First-principles data

DFT (PBE) predicts that Sn3SiC4 [P-43m] (under biaxial strain of -1.2% in the (001) plane) (remark: without LO-TO splitting) has a top zone-centre optical mode of 686 cm^-1. GFN1-xTB (tight binding) predicts that GeSi2 [P-3m1] (+2.4% biaxial strain in the (0001) plane) (remark: without LO-TO splitting) has a top zone-centre optical mode of 412 cm^-1.